First-principles data

ωB97M-V/SMD//B3LYP-D4 gives the Si–N bond-breaking reaction of the SiCN model cluster Si(CH<sub>3</sub>)<sub>2</sub>(NH<sub>2</sub>)-NHSiH<sub>3</sub> with HF and HCl in water (3 more waters included explicitly, 1 mol dm⁻³ etchant with its components already associated, proceeds associatively) (remark: this method missed its lab check; the vibrations don't confirm a saddle) an electronic energy of the third transition state relative to the separated reactants (Si-N breaks) of -139.9 kJ/mol.